Calculated properties

Calculations on the recoil ejection of H from the surface of (2×1)-reconstructed Si(100) surface with one H per dimer atom, to which 2.5 HF per nm² are then added (H bonded to 1 surface Si atom and 0.31 Å lower than the highest atom, initial velocity along the outward normal, 1.18 nm² supercell, T = 0 K) with r2SCAN (remark: this method missed its lab check on differences between elements' cohesive energies) yield a single-point removal energy of neutral H with no geometry optimization of 3.51 eV. Calculations on the reaction Cu(CF3C(O)CC(CF3)O)(hfac)* → Cu(hfac)* + CF3C(O)CC(CF3)O* on Al/Cu-terminated θ-CuAl2(101) (hfac: hexafluoroacetylacetonate) with r2SCAN+rVV10//rev-vdW-DF2 (remark: the same calculation in rev-vdW-DF2 missed its lab check; the surface itself rearranges) yield a forward activation barrier from the adsorbed reactant of 0.32 eV. Calculations on substitutional Pd on the Al site in wurtzite aluminum nitride (charge state -3) with HSE06 (remark: from a small supercell, whose images affect the defect strongly) yield a nearest-neighbor Pd–N distance (2 N atoms) of 2.19 Å and a Pd–N distance (3rd to 4th nearest N atoms) of 2.37 Å. With PBEsol, we obtain for a 5-atom Ta cluster on α-cristobalite SiO2(101) with 2.4 OSiMe3 and 2.4 OH per nm² (lowest form found, unreacted with the surface) (remark: the same calculation in r2SCAN+rVV10 missed its lab check; may include a change of the surface itself; an atom lies within the surface; rests on an intact structure that is metastable against reacting with the surface) an energy per atom above the bulk-metal reference of 3.32 eV and an E_bind per atom, free-atom reference (positive = stable) of 5.61 eV. Calculations on In–N bond cleavage in In(OH)F(H2O)-NHIn(OH)2(H2O) (a cluster model of InN) by HCl in aqueous solution (3 additional explicit water molecules, 1 M preassociated etchant, incoming ligand binds to the metal first) with ωB97M-V/SMD//B3LYP-D4 (remark: this method missed its lab check; the metal has fewer neighbors than in many solids, so may react far more easily than its film; the metal may hold too few waters; ωB97M-V's barriers on metals are below measured ones; forms with a further bridge, which can be much lower, were left out) yield a log10 of the per-bond transition state theory rate in s⁻¹ at 25 °C with 1 M preformed etchant complex of 1.2. Calculations on a Cl atom (in Cl5W; bonded to W; Cl-W 2.34 Å) of reacted WCl6 (split into Cl5W (on Hf and O) and Cl (on Hf)) on a-HfO2 functionalized with OH at 6.7 groups/nm² (0.84 nm⁻² coverage) with PBEsol ΔSCF on r2SCAN+rVV10 geometries (remark: its lab check passed, but had no case like this; one small patch, and a learned potential made the glass; other products may be lower; less sure, as electrons probably drifted into a level that the hole pulls down) yield a Cl 2p3/2 core ionization energy (relative to the vacuum level of the surface with no adsorbate, calibrated using one experimental peak) of 203.31 eV. With r2SCAN, we obtain for a Zn atom (with a share of the trapped electrons; neighbours O at 1.98, 2.06 and 2.09 Å; nearest metal Zn at 2.60 Å; 1.67 Å from the defect) at an O vacancy (charge 0; the missing O was bonded to 1 In and 3 Zn; nearest metals Zn at 1.7 Å, Zn at 1.7 Å, Zn at 1.7 Å, In at 2.5 Å and In at 3.4 Å) in amorphous oxide of In and Zn in the atomic ratio 1:5 (remark: such values missed their lab check; a learned potential made the glass) a ⁶⁷Zn NMR quadrupolar coupling parameter C_Q of 14.6 MHz and a ηQ of 0.67. With r2SCAN on r2SCAN+rVV10 geometries, we obtain for a Cl atom (bonded to Mo, and to Si of the surface) of intact adsorbed MoO2Cl2 on buckled-dimer Si0.5Ge0.5(100)p(2×2) surface without adsorbates (0.82 nm⁻² coverage) (remark: one random arrangement of the alloy; at best metastable, as a reacted form is lower) a net Bader charge of the chlorine atom in the ground state of -0.65 e. Calculations on a C atom (in C4O4W; bonded to O and W; one of 2 alike) of the adsorbed product of the step W(CO)5* → W(CO)4* + CO* (earlier: W(CO)6 dissociates at its bond to CO) on clean Cu(111) surface (1.14 nm⁻² coverage) with r2SCAN+rVV10 (remark: the product may have lower forms) yield a bonded C–O distance of 1.15 Å, a bonded C–W distance of 1.96 Å and a height z (z = 0 at the top heavy atom of the adsorbate-free surface) of 2.9 Å. With r2SCAN with semicore states, we obtain for an O atom (bonded to 2 In and 2 Ga at 1.91 to 2.44 Å) in amorphous In-Ga oxide (In:Ga = 1:1) (defect-free, quenched sample 6) (remark: such values missed their lab check; a learned potential made the glass; the sign means little, as η is near 1) a ¹⁷O quadrupole coupling C_Q (eQV_zz/h) of -2.29 MHz. Calculations on the homogeneous gas-phase protolytic reaction between Zn(C2H5)2 and H2O2 producing Zn(C2H5)(OOH) and C2H6 with transition-state theory with Eckart tunneling on CCSD(T)//ωB97X-D3(BJ) (remark: the same calculation in ωB97M-V missed its lab check on rates; its basis overbinds saddles with such heavy atoms, so the barrier is probably too low) yield a log10 of the bimolecular rate constant in cm³/(molecule·s) at 100 °C (high-pressure limit) of -20.9, a log10 of the bimolecular rate constant in cm³/(molecule·s) at 200 °C (high-pressure limit) of -19.6, a log10 of the bimolecular rate constant in cm³/(molecule·s) at 300 °C (high-pressure limit) of -18.7 and a log10 of the bimolecular rate constant in cm³/(molecule·s) at 400 °C (high-pressure limit) of -18.0. Calculations on Ba,W-codoped polar orthorhombic Hf0.5Zr0.5O2 (Pca2₁) with 6.25% Ba and 6.25% W on the cation sites (fully relaxed, one Hf14Zr14Ba2W2O64 special quasirandom structure (SQS), single-domain, x_1 along the long axis and x_3 along P, with P referenced to fluorite) with HSE06 (remark: not checked against measurements) yield an elastic stiffness constant C11 of 179 GPa, an elastic stiffness constant C22 of 306 GPa, an elastic stiffness constant C33 of 332 GPa, an elastic stiffness constant C23 of 105 GPa, an elastic stiffness constant C13 of 51 GPa and an elastic stiffness constant C12 of 63 GPa.